First-principles data

tetragonal NaBiTi2O6 (P4mm)
functional: MACE-MPA-0 (machine-learned potential)
remark: without LO-TO splitting
maximum zone-center phonon frequency (no LO-TO splitting): 785 1/cm